DFT results

## Si: silicon with 1 B added and 2 Si removed, structure 3ec260
PBEsol results
energy from the start: -2.93 eV

## TlAsS2(100) slab [P21/c, monoclinic]
HSE06, with the vacuum from r2SCAN+rVV10 results
ionisation energy by HSE06: 5.17 eV
electron affinity by HSE06 at the most stable face: 2.99 eV